{"formula": "BiFeO4", "sg": "I41/a, no. 88", "xc": "r²SCAN+U", "mn* parallel to the (001) plane [m0]": 0.26, "electron effective mass along the c axis [m0]": 0.13}
{"formula": "K3Cu3Nb2Se8", "sg": "C2/c, no. 15", "xc": "r²SCAN+rVV10", "effective mass of electrons along the crystallographic b axis [m0]": 2.0, "me* (20° from [101]) [m0]": 6.2, "me* (11° from [10−1]) [m0]": 20}
{"formula": "RbCaErBr6", "sg": "P-31c, no. 163", "xc": "r²SCAN+rVV10", "mn* parallel to the (001) plane [m0]": 4.6, "electron effective mass along the c axis [m0]": 9.2}
{"formula": "Tl2NiBr5", "sg": "I4mm, no. 107", "xc": "r²SCAN+U+rVV10", "mn* parallel to the (001) plane [m0]": 0.47, "electron effective mass along the c axis [m0]": 18}
{"formula": "Cs3Bi2PuTe6", "sg": "C2/m, no. 12", "xc": "r²SCAN+rVV10", "me* at 3° from a [m0]": 17, "effective mass of electrons along the crystallographic b axis [m0]": 26, "electron effective mass at 3° from the normal to the ab plane [m0]": 43}
{"formula": "Bi3SeBr7", "sg": "P3m1", "xc": "r²SCAN+rVV10", "mn* parallel to the (001) plane [m0]": 0.32, "electron effective mass along the c axis [m0]": 4.4}
{"formula": "SnSb2F8", "sg": "C2/m, no. 12", "xc": "r²SCAN+rVV10", "me* (20° from [101]) [m0]": 0.87, "effective mass of electrons along the crystallographic b axis [m0]": 1.3, "me* (24° from [10−1]) [m0]": 8.1}
{"formula": "Cd2SbP2I", "sg": "C2/c", "xc": "r²SCAN+rVV10", "me* (17° from [10−1]) [m0]": 1.0, "effective electron mass m*e (⊥ to that direction) [m0]": 0.29}
{"formula": "NaUO2(BO3)", "sg": "Pbcm, no. 57", "xc": "DFT (r2SCAN)", "electron effective mass along the c axis [m0]": 11, "effective mass of electrons along the crystallographic b axis [m0]": 36}
{"formula": "BaBiO2(NO3)", "sg": "Cm, no. 8", "xc": "DFT (r2SCAN)", "effective mass of electrons along the crystallographic b axis [m0]": 3.5, "electron effective mass at 12° from the normal to the ab plane [m0]": 5.9, "me* at 12° from a [m0]": 20}
{"formula": "Y2MgPdO6", "sg": "P21/c, no. 14", "xc": "DFT (r2SCAN)", "effective mass of electrons along the crystallographic b axis [m0]": 1.9, "electron effective mass along [100] [m0]": 4.9, "electron effective mass perpendicular to the ab plane [m0]": 5.6}
{"formula": "LaCr4Am3O12", "sg": "Pm", "xc": "r²SCAN+U", "conduction-band effective mass 7° off the bc-plane normal [m0]": 5.0, "effective mass of electrons along the crystallographic b axis [m0]": 6.9, "effective mass mn* for electrons 7° away from the c axis [m0]": 8.0}